Simulation summary

| Formula | Symmetry | Theory | Remark | Effective mass of electrons [mₑ] |
|---|---|---|---|---|
| HfZr₂S₅Se | P3m1, trigonal | r2SCAN+D3(BJ) | - | 0.66 |
| HfSn₂SSe₅ | P3m1, trigonal | DFT (LDA) | doubtful: the gap is so narrow that the bands may be inverted | 0.40 |
| KLaTi₂O₆ | Imm2, orthorhombic | BEEF-vdW | - | 1.02 |
| AgAu₂TlTiS₄ | P4̄2m, tetragonal | vdW-DF-cx | doubtful | 0.91 |
| CdZn₅S₅Se | P3m1, trigonal | DFT (r2SCAN) | - | 0.18 |
| In₂GeCl₂Br₂ | Immm, orthorhombic | r2SCAN+rVV10 | - | 0.48 |
| Cu₂CdSiS₂Te₂ | C2, monoclinic | r2SCAN+D3(BJ)-ATM | - | 0.15 |
| Fr₂TlScCl₆ | Fm3̄m, cubic | DFT-PBEsol | - | 1.58 |
| CsKAuAs | Ama2, orthorhombic | DFT-PBEsol | - | 0.59 |
| Sr₂AgP | R3̄m, rhombohedral | DFT-PBEsol | - | 0.24 |
| KBeSb | P-6m2 | vdW-DF2 | - | 0.45 |
| RbKNaRhH₆ | P3m1, trigonal | DFT-PBEsol | - | 0.87 |